Simulation summary

crystal, symmetry, system, functional, net moment [μB per atom]
cubic Au3V, #221, ++−− spin pattern, HSE06, 0.0
monoclinic Se6TaTi2, #12, using the TaSn2Se6 cell parameters, HSE06+D3(BJ), 0.1
MnFe5GeGa, Amm2, +1.5% uniaxial strain along [010], r2SCAN, 1.8
tetragonal SSiU, #129, under biaxial strain of +0.8% in the (001) plane, r2SCAN, 0.7